DFT results

At the r2SCAN+rVV10 level, the reaction Ta-O-H* + SiH(NMe2)3 → Ta-O-SiH(NMe2)2* + HNMe2 (next cycle's ligand exchange; following O-H* + TaCl5 → O-TaCl4* + HCl and then O-TaCl4* + H2O → O-TaCl3(OH)* + HCl and then O-TaCl3(OH)* + H2O → O-TaCl2(OH)2* + HCl and then O-TaCl2(OH)2* + H2O → O-TaCl(OH)3* + HCl and then O-TaCl(OH)3* + H2O → O-Ta(OH)4* + HCl; the grafted Ta is bonded to one O and one OH of the surface) on α-cristobalite SiO2(101) with 4.9 single silanols per nm² (1.63 nm² cell) (remark: the saddle covers only a later part of the step) shows a ΔZPE‡ relative to the adsorbed pre-reaction complex of 0.09 eV and a zero-point energy of the transition state relative to that of the isolated reactants of 0.11 eV.
According to optB88-vdW on rev-vdW-DF2 geometries, an ordered monolayer of the alcohol C18H38O (R-OH → RO* + ½ H2, R = octadecyl) on clean Cu(100) single-crystal surface (coverage 3.94 molecules nm⁻², 1 per surface cell) (remark: not checked against measurements) has a per-molecule reaction energy ΔEr (from the uncoated surface and gaseous reactant, ΔEr < 0 favorable) of -2.54 eV.
At the PBE0-D3(BJ)/SMD//B3LYP-D4 level, aqueous-phase Si–O bond scission in the SiO₂ cluster model Si(OH)F₂-OSi(OH)₃ by HF in the presence of HCl (with 3 extra water molecules treated explicitly, 1 mol L⁻¹ preassembled etchant, via an associative pathway) (remark: this method missed its lab check) shows a free energy of activation ΔG_act (25 °C, max. rise from reactants or any prior minimum) of 36.8 kJ/mol and a per-bond log10 TST rate (rate in s⁻¹) for 1 M preassociated etchant at T = 25 °C of 6.3.
According to rev-vdW-DF2, an ordered monolayer of the thiol C10H5F17S (R-SH → RS* + ½ H2, R = 1H,1H,2H,2H-perfluorodecyl) on bare Rh(111) (3.22 molecules per nm², 2 per cell) (remark: this kind of calculation missed its lab check; such tilts were far too large) has a mean chain tilt from the substrate normal of 37 deg.